Simulation summary

According to r²SCAN, W substituting for Al at the Σ3 (111)[1-10] symmetric tilt grain boundary in CsCl-type NiAl (one solute atom per 0.57 nm²) (remark: not checked against measurements) has a segregation energy from a substitutional site in bulk NiAl (negative if bound) (most stable site) of -0.71 eV.
At the r²SCAN level, Ni substituting for Al at the coincidence interface of NiAl(110) with O-terminated α-quartz SiO2(0001) (substituting for Al 3.4 Å from the interface plane, one antisite atom per 1.74 nm², matched at 15:8 surface cells, rotated by 30°, SiO2 strained by 2.9% and 0.8%) (remark: not checked against measurements; an idealized interface, with no sites tried inside the SiO2; the partner has distorted) shows a segregation energy from a substitutional site in bulk NiAl (negative if bound) of -0.12 eV.